DFT results

orthorhombic barium silver copper sulfide (BaAgCuS2) (Cmme) by PBEsol (remark: doubtful) → CBM effective mass 0.49 m_e